Calculated properties

| crystal | space group | functional | remark | result |
|---|---|---|---|---|
| InSnS$_3$ | C2/m | r2SCAN+D3(BJ) | - | theoretical density 4.446 g/cm^3; average nearest-neighbor distance 2.460 Å; length of lattice vector a 12.64 Å; unit cell dimension b 3.820 Å; cell length c 10.20 Å; β (conventional cell) 91.81 ° |
| V$_2$S$_3$ | R-3c | r2SCAN-L | doubtful: it includes the strain energy of another functional's geometry | E$_f$ -1.04 eV per atom |
| C$_{18}$H$_{16}$N$_2$S$_4$ | P-1 | rVV10 | doubtful | directional harmonic mean hole mass ⟨1/m$_h$*⟩⁻¹ 4.750 m0 |
| KRuO$_3$ | Pm-3m | r²SCAN | - | electronic density of states near the Fermi level (within about 0.4 eV) 0.727 states/eV per atom |